DFT results

Cd₄HgSe₅TeZn (Cm) by Stillinger-Weber (force field) → Hill shear modulus 27.49 GPa, Young's modulus E in the Hill approximation 70.53 GPa, highest Γ-point phonon frequency of the simulation cell 298.4 cm⁻¹, ΔH_mix relative to Cd₄Zn₂Se₅Te (Cm) and Cd₄Hg₂Se₅Te (Cm) 3.737 meV/atom, VRH Poisson's ratio 0.283, polycrystalline P-wave velocity 3.838 km/s
AlC₂Ta₂W (P3m1), neutral V_Al defect (next to 6 Al, 3 Ta and 3 W), 48-atom supercell, referenced to the pure elements by r2SCAN+SOC (remark: doubtful: it includes the strain energy of another functional's geometry) → formation enthalpy 1.91 eV
CaGaNi₂ (101̄0) surface (P6₃/mmc), t_film = 10.6 Å by r2SCAN+rVV10 (remark: doubtful) → density of states within about 0.2 eV of the Fermi energy 0.777 states/eV per atom
OZn (100) surface (Pbca), t_film = 8.2 Å by optB88-vdW → ionisation energy 5.70 eV; vs expt.: OZn (P63mc): ionisation energy = 7.92 eV